Calculated properties

Compound; Space group; Method; r2SCAN electron-phonon coupling constant λ at a doping of 0.05 electrons per atom; r2SCAN logarithmically averaged phonon energy ħω_log with 0.05 added electrons per atom [meV]; Superconducting critical temperature Tc at an electron doping of 0.05 per atom (anisotropic theory, r2SCAN) [K]; r2SCAN-calculated critical temperature for superconductivity at an electron doping level of 0.05 per atom [K]
KInO; C2/m; r2SCAN; 0.24; 15.9; 0.0; 0.0